Calculations on CaMgS2O8 (P-3m1) with PBEsol+D3 yield a volume of 12.2 Å³ per atom. Calculations on neutral interstitial gold in PdAu3Al (No. 12) (30-atom cell) with r²SCAN+SOC yield a density of states within about 0.4 eV of the Fermi level of 0.293 states/eV per atom. Calculations on a beryllium atom occupying a nitrogen lattice site in AgNCO (No. 11) (1 in 12) with optB88-vdW (remark: doubtful: it includes the strain energy of another functional's geometry) yield a substitution energy of 1.83 eV. With LDA, we obtain for a (110)-oriented Sr3BeN2O surface (No. 123) (13.2 Å film) an ionization potential of 3.15 eV. Calculations on a chlorine atom occupying a selenium lattice site (site 2 of 3) in La3MnGaSe7 (No. 173) (1 in 28) with GGA-PBEsol (remark: not the ground state) yield a substitution energy of -0.48 eV. Calculations on a (100)-oriented Co2Pt surface (No. 12) (15.4 Å film) with r²SCAN yield a net moment of 1.47 μB per atom. Calculations on neutral antisite nitrogen on the carbon sublattice (next to 6 Ti) in HfTi2C2N (No. 156) (54-atom cell) with HSE06 yield a density of states within about 0.4 eV of the Fermi level of 0.176 states/eV per atom. Calculations on a (001)-oriented Co2Cu2Al surface (No. 139) (14.2 Å film) with LDA yield a density of states within about 0.2 eV of the Fermi level of 1.180 states/eV per atom, a spin polarisation near the Fermi level of -64.24 % and a largest spin moment on one atom of 0.707 μB. With LDA, we obtain for a (010)-oriented ordered Ta0.5Nb0.5Co surface (No. 11) (5.9 Å film) a work function of 4.65 eV. With r²SCAN, we obtain for neutral interstitial magnesium in Mg2ZnO3 (No. 40) (24-atom cell) a largest shift of a host atom of 3.063 Å. Calculations on a (110)-oriented Ga2AsBi surface (No. 122) (19.1 Å film) with r²SCAN yield a theoretical smallest direct gap of 0.395 eV. With HISS, we obtain for a neutral germanium-site vacancy (4-fold site) in GeS (No. 38) (24-atom cell) a density of states within about 0.4 eV of the Fermi level of 0.171 states/eV per atom. Calculations on a (11-20)-oriented KMnSbI6 surface (No. 149) (3.8 Å film) with GGA-PBEsol yield a net moment of 0.56 μB per atom. With r²SCAN, we obtain for a (001)-oriented Mg2PdAu8 surface (No. 12) (18.6 Å film) a density of states within about 0.2 eV of the Fermi level of 0.293 states/eV per atom. Calculations on a lead atom occupying an aluminum lattice site (next to 3 Ag, 6 Al and 3 Cu) in Ag2CuAl4 (No. 160) (1 in 16) with r²SCAN+rVV10 yield a density of states within about 0.4 eV of the Fermi level of 0.314 states/eV per atom. With vdW-DF3-opt1, we obtain for a neutral zinc-site vacancy in Sc2Zn3Al (No. 194) (36-atom cell, from the pure elements) (remark: doubtful: it includes the strain energy of another functional's geometry) a defect formation energy of 1.65 eV. Calculations on a neutral Mn vacancy in ScMn4Al8 (I4/mmm) (26-atom cell, from the pure elements) with HSE06 (remark: doubtful: it includes the strain energy of another functional's geometry) yield a defect formation energy of 0.47 eV. Calculations on Si4SOSe6 (No. 8) with r²SCAN (remark: doubtful: it includes the strain energy of another functional's geometry) yield an energy of formation of -0.78 eV per atom. Calculations on a neutral Si vacancy (next to 2 Ge and 2 Si) in GeSi3 (Pmmn) (32-atom cell, Si-rich) with GGA-PBEsol yield a defect formation energy of 3.09 eV. Calculations on FeTa2O6 (No. 12) with HSE06 yield a net moment of 0.44 μB per atom. Calculations on SrPd2GaSi (No. 129) with r²SCAN yield a lattice constant a of 4.356 Å, a lattice constant c of 10.10 Å, a density of 6.903 g/cm³, a mean distance to the nearest neighbour of 2.652 Å and a shortest distance between two atoms of 2.453 Å. Calculations on a (110)-oriented Ag2Al surface (No. 15) (8.2 Å film) with r²SCAN+rVV10 yield a theoretical band gap of 0.00 eV. Calculations on a platinum atom occupying a gold lattice site (10-fold site) in Au2Cu2Sn (No. 107) (1 in 10) with r²SCAN yield a density of states within about 0.4 eV of the Fermi level of 0.310 states/eV per atom. With GGA-PBEsol, we obtain for the (0001) surface of Pt2AuTe3 (P-3m1) (10.2 Å film) a density of states within about 0.2 eV of the Fermi level of 0.292 states/eV per atom.